According to r2SCAN+rVV10, CsNaPtBi₂ [Cmcm, No. 63] has an electron DOS mass m_de of 1.0 m_0, a N_C (300 K) of 2.6e+19 per cm³, an energy distance from the lowest conduction band to the next of 0.10 eV, a valence-band hole effective mass of 0.99 m_0, a m_h* (DOS) of 2.3 m_0 and a VB effective density of states at 300 K of 8.6e+19 per cm³.